Computed values

Crystal	Space group	System	Functional	Remark	Formation energy E_f [eV]
alpha-quartz-type GaAsO4	P3121	neutral gallium vacancy (V_Ga), in the gallium-rich limit	r2SCAN meta-GGA	-	10.4
Fe-langasite Sr3Fe3NbSi2O14	-	neutral silicon vacancy (V_Si), in the silicon-rich limit	r2SCAN+U	-	12.6
Mg30CdZnO32	P4/mmm	neutral zinc vacancy (V_Zn), in the zinc-rich limit	r2SCAN meta-GGA	-	4.9
Ir2Si	Pnma	neutral Si vacancy, Si-rich	r2SCAN meta-GGA	-	2.9
RbKS	Pnma	neutral sulfur vacancy (V_S), in the sulfur-rich limit	r2SCAN+rVV10	-	4.7
YGaS3	Ama2	neutral gallium vacancy (V_Ga), in the gallium-rich limit	r2SCAN+rVV10	-	4.8
Mg2VO4	I41/amd	neutral oxygen vacancy (Vac_O), in the oxygen-rich limit	r2SCAN+U	-	5.8
ordered W0.875Mo0.125	Im-3m	neutral tungsten vacancy (V_W), 8c site (0.25, 0.25, 0.25), under W-rich conditions	r2SCAN meta-GGA	-	3.5
epsilon-NiIn	P6/mmm	neutral indium vacancy (V_In), Wyckoff position 2d (1/3, 2/3, 0.5), In-rich conditions	r2SCAN meta-GGA	-	2.3
Si7C	P-43m	neutral Si vacancy, site 4e at 0.22 0.22 0.22, Si-rich	r2SCAN meta-GGA	-	2.3
Ca3Pt2Ga2	Pbcm	neutral Pt vacancy, Pt-rich	r2SCAN meta-GGA	-	2.7
SrV3O7	Pmmn	neutral Sr vacancy, Sr-rich	r2SCAN+U	-	7.1
Bi2WO6	Aea2	neutral bismuth vacancy (V_Bi), in the bismuth-rich limit	r2SCAN meta-GGA	-	6.5
SrRh2As2	I4/mmm	neutral As vacancy, As-rich	r2SCAN meta-GGA	-	1.8
SrTiO3	Imma	neutral strontium vacancy (V_Sr), in the strontium-rich limit	r2SCAN meta-GGA	-	9.4
Y2MgGe2	P4/mbm	neutral yttrium vacancy (V_Y), in the yttrium-rich limit	r2SCAN meta-GGA	-	3.7
Sr2Au3Ga5	Ibam	neutral gold vacancy (V_Au), lattice site 4a (0 0 0.25), μ_Au at the Au-rich limit	r2SCAN meta-GGA	-	1.3
Sr3MgSi2O8	P-3m1	neutral oxygen vacancy (V_O), Wyckoff position 2d (1/3, 2/3, 0.01), O-rich conditions	r2SCAN meta-GGA	Another defect let the crystal relax to a form that is 5 meV per atom lower, so the crystal is unstable at 0 K, and these numbers are for the undistorted form	5.8
cotunnite-type BaF2	-	neutral barium vacancy (V_Ba), in the barium-rich limit	r2SCAN meta-GGA	-	14.3
CaB6O10	P21/c	neutral boron vacancy (V_B), in the boron-rich limit, 4e position at fractional coordinates 0.33, 0.55, 0.25	r2SCAN meta-GGA	-	8.9
Sc5Hf3N8	R-3m	neutral Hf vacancy, Hf-rich	r2SCAN meta-GGA	-	3.8
Ca3Ga4O9	Cmm2	neutral gallium vacancy (V_Ga), Wyckoff position 8f (0.11, 0.09, 0.51), in the Ga-rich limit	r2SCAN meta-GGA	-	7.6
CuPt-ordered Ga0.5Al0.5As	-	neutral gallium vacancy (V_Ga), in the gallium-rich limit	r2SCAN meta-GGA	-	4.1
CoPt5	Cmmm	neutral cobalt vacancy (V_Co), in the cobalt-rich limit	r2SCAN meta-GGA	-	1.1